Calculated properties

| crystal | symmetry | case | measured | theory | result |
|---|---|---|---|---|---|
| rocksalt scandium nitride | - | +1.6% uniaxial strain along [110] | - | LDA | near-Fermi-level density of states (DOS, window half-width ≈ 0.2 eV) 0.035 states/eV per atom; strain energy Es 3.470 meV atom⁻¹; applied uniaxial stress (σ > 0 for tension) 6.345 GPa |
| Ba2N | R-3m | - | - | r2SCAN | near-Fermi-level density of states (DOS, window half-width ≈ 0.2 eV) 0.514 states/eV per atom; mean Fermi velocity ⟨vF⟩ 3.162 10⁵ m/s; ħω_p (directional average) 2.124 eV; free-carrier plasma energy in the ab plane 2.569 eV; c-axis Drude plasma frequency 0.578 eV; direction-averaged ρλ 37.55 10⁻¹⁶ Ω m² |
| full-Heusler Ga2IrLi | - | at 9 GPa | - | PBEsol | near-Fermi-level density of states (DOS, window half-width ≈ 0.2 eV) 0.353 states/eV per atom; mean Fermi velocity ⟨vF⟩ 8.600 10⁵ m/s; Hill shear modulus 48.35 GPa; E_VRH 133.3 GPa; elastic tensor component C11 201.4 GPa; elastic tensor component C12 174.1 GPa |
| fluorite-type CoSi2 | Fm-3m | - | - | PBE | near-Fermi-level density of states (DOS, window half-width ≈ 0.2 eV) 0.349 states/eV per atom; mean Fermi velocity ⟨vF⟩ 7.431 10⁵ m/s |
| N2TaTi | No. 164 | - | - | AM05 | near-Fermi-level density of states (DOS, window half-width ≈ 0.2 eV) 0.537 states/eV per atom; mean Fermi velocity ⟨vF⟩ 3.581 10⁵ m/s |
| CaC2-type yttrium dicarbide | - | - | - | PBE | near-Fermi-level density of states (DOS, window half-width ≈ 0.2 eV) 0.256 states/eV per atom; mean Fermi velocity ⟨vF⟩ 9.427 10⁵ m/s |
| lithium zinc antimonide (LiZnSb) | No. 129 | - | - | PBEsol | near-Fermi-level density of states (DOS, window half-width ≈ 0.2 eV) 0.075 states/eV per atom; ħω_p (directional average) 1.607 eV; free-carrier plasma energy in the ab plane 1.885 eV; c-axis Drude plasma frequency 0.800 eV; direction-averaged ρλ 101.1 10⁻¹⁶ Ω m²; basal-plane ρλ 77.88 10⁻¹⁶ Ω m² |
| bct tin | No. 139 | - | Sn (I41/amd): Young's modulus 44.3 GPa (298 K, commercially pure); Sn (β (tetragonal), I41/amd): shear modulus 20.6 GPa | r2SCAN | near-Fermi-level density of states (DOS, window half-width ≈ 0.2 eV) 0.497 states/eV per atom; mean Fermi velocity ⟨vF⟩ 16.22 10⁵ m/s; Hill shear modulus 5.26 GPa; E_VRH 15.14 GPa; elastic tensor component C11 59.64 GPa; elastic tensor component C12 48.92 GPa |
| B2 ScZn | No. 221 | - | - | PBEsol | near-Fermi-level density of states (DOS, window half-width ≈ 0.2 eV) 0.960 states/eV per atom; mean Fermi velocity ⟨vF⟩ 3.355 10⁵ m/s; Hill shear modulus 47.80 GPa; E_VRH 120.5 GPa; elastic tensor component C11 117.4 GPa; elastic tensor component C12 66.76 GPa |
| MoP | P-6m2 | - | - | r2SCAN | near-Fermi-level density of states (DOS, window half-width ≈ 0.2 eV) 0.371 states/eV per atom; mean Fermi velocity ⟨vF⟩ 6.425 10⁵ m/s; ħω_p (directional average) 5.523 eV; free-carrier plasma energy in the ab plane 5.210 eV; c-axis Drude plasma frequency 6.100 eV; direction-averaged ρλ 11.30 10⁻¹⁶ Ω m² |
| CuZn | No. 227 | - | - | LDA | near-Fermi-level density of states (DOS, window half-width ≈ 0.2 eV) 0.238 states/eV per atom; mean Fermi velocity ⟨vF⟩ 13.26 10⁵ m/s |
| Heusler AlHfPd2 | No. 225 | at 8 GPa | - | PBEsol | near-Fermi-level density of states (DOS, window half-width ≈ 0.2 eV) 0.570 states/eV per atom; mean Fermi velocity ⟨vF⟩ 4.665 10⁵ m/s |
| CaLi | No. 221 | - | - | PBEsol | near-Fermi-level density of states (DOS, window half-width ≈ 0.2 eV) 0.916 states/eV per atom; mean Fermi velocity ⟨vF⟩ 5.385 10⁵ m/s; Hill shear modulus 9.01 GPa; E_VRH 22.98 GPa; elastic tensor component C11 24.28 GPa; elastic tensor component C12 13.40 GPa |
| NRuW | No. 129 | - | - | PBE | near-Fermi-level density of states (DOS, window half-width ≈ 0.2 eV) 0.716 states/eV per atom |
| Sc3BTl | Pm-3m | - | - | LAK | near-Fermi-level density of states (DOS, window half-width ≈ 0.2 eV) 0.823 states/eV per atom |
| N4TiZr3 | No. 123 | on the lattice of HfZr3N4 | - | PBEsol | near-Fermi-level density of states (DOS, window half-width ≈ 0.2 eV) 0.378 states/eV per atom |
| osmium (Os) | No. 194 | at 1.5 GPa | - | r2SCAN | near-Fermi-level density of states (DOS, window half-width ≈ 0.2 eV) 0.575 states/eV per atom; mean Fermi velocity ⟨vF⟩ 8.193 10⁵ m/s |
| TiNb2C | P63/mmc | - | - | MS2 | near-Fermi-level density of states (DOS, window half-width ≈ 0.2 eV) 1.093 states/eV per atom |
| Ir3Mo | No. 194 | - | - | r2SCAN | near-Fermi-level density of states (DOS, window half-width ≈ 0.2 eV) 0.570 states/eV per atom |
| CdZn2Sb2 | P-3m1 | - | - | LAK | near-Fermi-level density of states (DOS, window half-width ≈ 0.2 eV) 0.222 states/eV per atom |
| face-centered cubic rhenium | - | - | - | LDA | near-Fermi-level density of states (DOS, window half-width ≈ 0.2 eV) 0.845 states/eV per atom; mean Fermi velocity ⟨vF⟩ 7.591 10⁵ m/s |
| gold (Au) | - | - | plasma energy 8.9 eV (Drude fit with constant interband permittivity) | PBEsol | near-Fermi-level density of states (DOS, window half-width ≈ 0.2 eV) 0.284 states/eV per atom; mean Fermi velocity ⟨vF⟩ 13.34 10⁵ m/s; ħω_p (directional average) 8.939 eV; direction-averaged ρλ 8.347 10⁻¹⁶ Ω m² |
| Ag2Au | No. 166 | - | - | r2SCAN | near-Fermi-level density of states (DOS, window half-width ≈ 0.2 eV) 0.259 states/eV per atom; mean Fermi velocity ⟨vF⟩ 13.51 10⁵ m/s; ħω_p (directional average) 8.729 eV; free-carrier plasma energy in the ab plane 9.115 eV; c-axis Drude plasma frequency 7.899 eV; direction-averaged ρλ 8.985 10⁻¹⁶ Ω m² |
| rock-salt TiC | Fm-3m | +3.38% shear strain between [110] and [001] | - | PBE | near-Fermi-level density of states (DOS, window half-width ≈ 0.2 eV) 0.154 states/eV per atom; mean Fermi velocity ⟨vF⟩ 5.360 10⁵ m/s; ħω_p (directional average) 3.631 eV; direction-averaged ρλ 22.98 10⁻¹⁶ Ω m²; strain energy Es 5.849 meV atom⁻¹; shearing stress (τ) 5.542 GPa |